formula  space group  case  functional  remark  result  measured
Ti-Ru-Pd compound Ti4RuPd  P4/mmm, tetragonal  (001) biaxial strain, ε_∥ = -3%, ε_⊥ = 0  PET-MAD-S 1.6 (machine-learned potential)  -  strain energy per atom 27.17 meV atom⁻¹; average in-plane stress (σ_xx + σ_yy)/2 (tensile > 0) -9.712 GPa  -
barium titanium iron oxide (Ba2TiFeO6)  Fm-3m, cubic  -  DFT-HSE06  -  computed bandgap 0.00 eV  -
Cu-Au-In compound Cu2AuIn  P4/mmm, tetragonal  -  DFT-r2SCAN  -  Debye temperature (elastic) 231.5 K  -
Ti-Ir-Al compound TiIr2Al  Fm-3m, cubic  -  RPA@r2SCAN  doubtful: it includes the strain energy of another functional's geometry  heat of formation -0.92 eV/atom  -
Fe  Fm-3m, cubic  -  DFT-r2SCAN  doubtful  a-axis length 3.412 Å; density 9.337 g/cc; ⟨d_NN⟩ 2.413 Å; shortest Fe nearest-neighbour distance 2.413 Å; maximum first-shell Fe–neighbour separation r_max 2.413 Å  a = 3.591 Å (γ, fcc, 295 K); Fe (Im-3m): density = 7870 kg/m³ (at STP)
AuAgN4Te2  P-1, triclinic  uniaxial strain ε = -0.75% along [010]  HSE06+D3  -  computed lowest direct band-gap energy E_dir 1.156 eV; strain energy per atom 0.165 meV atom⁻¹; uniaxial normal stress (compression negative) -0.094 GPa  -
GePb2Te3  P-3m1, trigonal  -  HLE17  doubtful  harmonic average of the effective mass of holes over crystal directions 0.145 m_e  -
RbLi2Sb  Amm2  -  DFT-HSE06  doubtful  harmonic average of the effective mass of holes over crystal directions 0.414 m_e  -
In3AlO4Cl4  Fmm2, orthorhombic  -  r2SCAN+D3(BJ)  -  harmonic average of the effective mass of holes over crystal directions 1.619 m_e; highest Γ-point phonon frequency of the simulation cell 700.4 1/cm; mixing energy relative to InOCl and AlOCl in the Pmmn structure 31.69 meV atom⁻¹  -
TaMo3  Immm  -  PET-OMat-S (machine-learned potential)  -  mean atomic volume 16.3 Å3/atom  -
W-Ir-Co compound W2IrCo  I4/mmm, tetragonal  -  DFT-PBEsol  -  density of states N(E) averaged over approximately E_F ± 0.2 eV 0.492 states/eV per atom; average electron speed at the Fermi level 6.378 10⁵ m/s; G_VRH 164.0 GPa; E_Hill 422.8 GPa; elastic stiffness constant C11 452.9 GPa; elastic stiffness constant C12 316.8 GPa  -
Fe2Ni2Al  R-3m  -  DFT-PBEsol  -  lowest Γ-point phonon frequency excluding acoustic modes (imaginary reported as negative) 171.9 1/cm  -
barium bismuth sulfide (BaBiS3)  Imma, orthorhombic  -  DFT-r2SCAN  without LO-TO splitting  top zone-centre optical mode 268 1/cm  -
Na-Rh compound Na2Rh  Fm-3m, cubic  at p = 3 GPa  DFT-r2SCAN  doubtful; without LO-TO splitting  top zone-centre optical mode 195 1/cm  -
scandium antimonide (ScSb2)  I4/mcm, tetragonal  -  vdW-DF-C09  -  computed bandgap 0.00 eV  -
Fe-Ni-Al compound FeNi3Al4  P4/mmm, tetragonal  biaxially strained by -1.2% in the (100) plane  PET-OMAD-S (machine-learned potential)  -  mean atomic volume 11.5 Å3/atom  -